ZrTaGa2 [#62]; r²SCAN; DOS at EF with SOC 0.41 per eV per atom
Ni5AuZn4 [P4/mmm]; r²SCAN; DOS at EF with SOC 0.53 per eV per atom